Calculated properties

A Nb_Hf center in m-HfO2 (charge 0, spin 1/2, about C1 symmetry, nucleus: Hf with 7 O at 2.05 to 2.25 Å, 3.45 Å from the atom with the most spin) was studied in DFT-HSE06 (remark: hardly checked against measurements for such a metal; the isotropic part lacks core polarization), where its isotropic ¹⁷⁷Hf hyperfine coupling a equals 5.47 MHz and its axial ¹⁷⁷Hf hyperfine coupling b (A∥ = a + 2b) equals -0.15 MHz.